Simulation summary

| Crystal | Space group | Case | Functional | Magnetization M [Bohr magnetons per atom] |
|---|---|---|---|---|
| B2ErFe2 | I4/mmm, No. 139 | - | TM | 0.87 |
| YFe$_6$Si$_6$ (10$\bar{1}$1) | P6/mmm, No. 191 | slab thickness = 7.4 Å | DFT (PBEsol) | 0.65 |
| BaNd$_2$CoO$_5$ | Immm, No. 71 | - | r2SCAN meta-GGA | 1.00 |
| Fe8Sn | I4/mmm | - | HISS | 2.47 |